| Compound | Space group | System | Theory | Remark | Result |
|---|---|---|---|---|---|
| w-aluminum nitride | - | Si replacing Al (SiAl), charge 0, spin 1/2, about Cs symmetry | DFT-HSE06 | this charge is never the stable one | net spin on all the Al atoms 0.39 electrons; net spin on all the N atoms 0.38 electrons; net spin on all the Si atoms 0.23 electrons |
| amorphous In-Ga-Zn oxide (In:Ga:Zn = 3:2:1) | - | In atom (bonded to 6 O; 3.74 Å from the defect) at an O vacancy (charge +2; the missing O was bonded to 2 In and 2 Ga; nearest metals In at 2.2 Å, Ga at 2.2 Å, Ga at 2.3 Å, In at 2.4 Å and In at 3.0 Å) | LAK on r2SCAN geometries | such values missed their lab check, which had only other elements; a learned potential made the glass; includes a lasting rearrangement of the glass | quadrupole coupling C_Q of ¹¹⁵In 298 MHz |
| amorphous HfO$_{2}$ with 6.7 OH per 100 Å² of surface | - | reaction O-[C3H9Si]* + Hf(NMe2)4 → O-Hf(NMe2)3* + [C3H9Si]NMe2 (Hf(NMe2)4 = tetrakis(dimethylamido)hafnium) at a full inhibitor layer of chlorotrimethylsilane (bound by SiMe3Cl + H* → SiC3H9* + HCl; 2.5 per nm²), less one molecule per cell,, 1.19 nm² cell | ωB97M-V//r2SCAN+rVV10 | not checked against measurements; from a constrained structure, not a true saddle; one patch of a glass that a learned potential made; other bonds change too | transition-state energy (relative to the separated reactants) -0.36 eV; activation barrier (from the adsorbed state) 0.84 eV |
| Ru | P63/mmc | randomly placed interstitial H atoms, 6.2 per 100 lattice sites | DFT-PBEsol | - | typical distance from H to the nearest H 3.07 Å; typical distance from H to the nearest Ru 1.91 Å; typical distance from Ru to the nearest Ru 2.61 Å |
| Si-Si scission by HF(aq) (Si model cluster: SiH$_{2}$(OH)-SiH$_{3}$) | - | 3 further explicit waters, etchant at 1 mol/L, associative path | ωB97M-V/SMD//B3LYP-D4 | this method missed its lab check; in ωB97M-V/SMD it lies below a neighboring minimum, so is no barrier from that side | Gibbs energy of the first transition state relative to the separated reactants (Si-F forms and 2 H transfers, 25 °C) 54.3 kJ/mol; Gibbs energy of the third transition state relative to the separated reactants (3 H transfers, 25 °C) 71.3 kJ/mol |
| encounter complex of TaF5 and (CH3)2NNH2 in the gas-phase protolysis yielding Ta(CH3N(CH3)NH)F4 and HF | - | multiplicity = 1 | PBE0-D3(BJ)//ωB97X-D3(BJ) | not checked against measurements | enthalpy at 298 K relative to the separated reactants -130.1 kJ/mol |
| polar orthorhombic Pca21 phase of HfO$_{2}$ in which strontium replaces 6.25% of the cations, filling consecutive cation planes normal to c one at a time, and 3.12% of the oxygen atoms are removed for charge balance | - | stress-free, Hf30Sr2O62 cell, single domain, axis 1 the long one and 3 along the polarization as counted from fluorite | r2SCAN+rVV10 | not checked against measurements | piezoelectric constant e33 -1.45 C/m²; piezoelectric constant e31 -1.27 C/m²; piezoelectric constant e32 -2.24 C/m²; piezoelectric constant e15 -0.14 C/m²; piezoelectric constant e24 0.51 C/m² |
| iron disilicide | P4/mmm, tetragonal | randomly distributed Fe vacancies, 6.2 per 100 lattice sites, or 19% of the Fe sites | DFT-PBEsol | - | density of states at the Fermi level 0.27 states/(eV atom) |